Calculated properties

Task: estimate the DFT (r2SCAN) result for CoNi7Si8 in P-1.
Answer: elastic stiffness constant C45 9.6 GPa, elastic stiffness constant C46 0.2 GPa and elastic stiffness constant C56 -0.2 GPa

Task: estimate the r2SCAN+rVV10 result for (C6H10N2)Cl2 in P-1.
Answer: elastic stiffness constant C24 -4.0 GPa, elastic stiffness constant C25 1.9 GPa, elastic stiffness constant C26 6.4 GPa, elastic stiffness constant C34 -1.5 GPa, elastic stiffness constant C35 11.5 GPa and elastic stiffness constant C36 3.6 GPa